glaserite-type K3NaSe2O8 (space group P-3m1) was studied in r²SCAN, where its conduction-band effective mass equals 0.56 m_e.
Within GGA-PBE, corundum-type Rh2O3 (+2% biaxial strain in the (0001) plane) is found to have a conduction-band effective mass of 2.11 m_e.
Within PBE+D3(BJ), La1 Lu1 O3 (space group P3m1, #156) is found to have a conduction-band effective mass of 1.63 m_e.
Within LDA, YTaO4 (space group P21) is found to have a conduction-band effective mass of 1.35 m_e.
Cu2 Hf1 Hg1 S4 (space group I-42m, #121) was studied in LDA, where its conduction-band effective mass equals 0.49 m_e.
As measured, unstrained SiC (3C, F-43m) has an electron mass of 0.32 m_e (conductivity). Within SCAN, 3C-SiC (space group F-43m, #216) (-1.5% uniaxial strain along [001]) (remark: doubtful: the result may have an error that comes from the set-up or the analysis) is found to have a conduction-band effective mass of 0.29 m_e.
Within r²SCAN, Hf1 O6 Pb2 Zr1 (space group Pmm2, #25) (+1% biaxial strain in the (001) plane) is found to have a conduction-band effective mass of 0.33 m_e.
O6 Sn3 Ti1 (space group P4/mmm, #123) was studied in LDA (remark: doubtful), where its conduction-band effective mass equals 0.65 m_e.
Within LDA, Au8O3S (space group P-42m) (+1.6% biaxial strain in the (001) plane, other dimensions held) is found to have a conduction-band effective mass of 0.58 m_e.
Within GGA-PBE, Bi1 Na1 Te2 (space group R3m, #160) is found to have a conduction-band effective mass of 0.37 m_e.
Within PBE+D3(BJ), Sn4S7Se (space group Cm) (+3% biaxial strain in the (100) plane, other dimensions held) (remark: doubtful) is found to have a conduction-band effective mass of 0.41 m_e.
Within mBJ, Cu2 In1 O4 Sc1 (space group P2/m, #10) (-0.5% biaxial strain in the (001) plane) is found to have a conduction-band effective mass of 0.71 m_e.